First-principles data

According to r²SCAN+D3(BJ)-ATM, the (100) surface of NbSiC2 (Pmn21) (4.8 Å film) has a WF of 4.33 eV.
According to PBEsol+DMFT, a neutral palladium monovacancy (VPd) in Zr4CoPd (P4/mcc) (24-atom cell) has a largest screened d-shell local moment in the paramagnetic phase of 0.137 Bohr magnetons and a largest instantaneous d-electron local moment of 1.448 Bohr magnetons.
According to TASK, Na2UI6 (R-3) has a largest local magnetic moment (spin contribution) of 2.275 Bohr magnetons.
According to DFT (PBEsol), a (100) thin film of Rh2InSn (about 9 Å thick ({110} on the underlying cubic axes), with Ga for the outermost In) has a WF of 4.71 eV.